formula & case & method & remark & fragmentation energy at 0 K [eV] \\
\hline
gas-phase fragmentation [GaCl2(OCH2CF3)]⁺ → [GaCl2]⁺ + OCH2CF3 & - & ωB97M-V//ωB97X-D3(BJ) & not checked against measurements & 1.56 \\
SnH(OH)2⁺ + H dissociation pathway of isolated SnH2(OH)2⁺ & - & ωB97M-V//ωB97X-D3(BJ) & not checked against measurements & 0.58 \\
gas-phase dissociation Mo(MeCp)(CO)2⁺ → Mo(CO)2⁺ + MeCp & - & ωB97M-V//ωB97X-D3(BJ) & not checked against measurements; a ground state's spin is unsure & 4.40 \\
F⁺ elimination from CF2ClI⁺ in vacuum to yield CFClI & - & ωB97M-V//ωB97X-D3(BJ) & not checked against measurements & 12.26 \\
gas-phase dissociation AlF3(py)⁻ → AlF2(py) + F⁻ & py: pyridine & ωB97M-V//ωB97X-D3(BJ) & not checked against measurements & 5.02 \\
unimolecular decomposition PtCl2(CO)⁻ → Cl⁻ + PtCl(CO) in vacuum & - & ωB97M-V//ωB97X-D3(BJ) & not checked against measurements & 1.99 \\
gas-phase fragmentation [In(CF3)3]⁺ → [In(CF3)2]⁺ + CF3 & - & ωB97M-V//ωB97X-D3(BJ) & not checked against measurements & 0.40 \\
Ga(OH)2⁺ + F dissociation pathway of isolated GaF(OH)2⁺ & - & ωB97M-V//ωB97X-D3(BJ) & not checked against measurements & 1.74 \\
VOF2⁻(g) → VOF⁻(g) + F(g) & - & ωB97M-V//ωB97X-D3(BJ) & not checked against measurements & 6.22 \\
gas-phase dissociation NiCp2⁻ (rearranged) → NiCp⁻ + Cp & - & ωB97M-V//ωB97X-D3(BJ) & not checked against measurements; a ground state's spin is unsure & 3.41 \\
unimolecular decomposition SiH3I⁻ → H⁻ + SiH2I in vacuum & - & ωB97M-V//ωB97X-D3(BJ) & not checked against measurements & 3.40 \\
the gas-phase dissociation GeH3⁺ → GeH2⁺ (as loosely held pieces) + H & - & ωB97M-V//ωB97X-D3(BJ) & not checked against measurements & 3.20 \\
I⁺ elimination from InFI2⁺ in vacuum to yield InFI & - & ωB97M-V//ωB97X-D3(BJ) & not checked against measurements & 3.04 \\
gas-phase dissociation GaMe(OMe)2⁻ → GaMe(OMe)⁻ + OCH3 & - & ωB97M-V//ωB97X-D3(BJ) & not checked against measurements & 2.61 \\
O⁺ elimination from NiO(OH)⁺ in vacuum to yield Ni(OH) & - & ωB97M-V//ωB97X-D3(BJ) & not checked against measurements; a ground state's spin is unsure & 6.82 \\
gas-phase dissociation AlCl(OiPr)⁺ (rearranged) → Al(OiPr) + Cl⁺ & - & ωB97M-V//ωB97X-D3(BJ) & not checked against measurements & 8.87 \\